First-principles data

BaO₆PbZr₂ (space group Amm2), -3% biaxial strain in the (100) plane, other dimensions held | DFT (PBEsol) (remark: doubtful) | harmonic mean of the directional hole effective masses 1.384 m_0
Cl₄Ti (space group P2/c) | GLLB-SC (remark: doubtful) | harmonic mean of the directional hole effective masses 1.457 m_0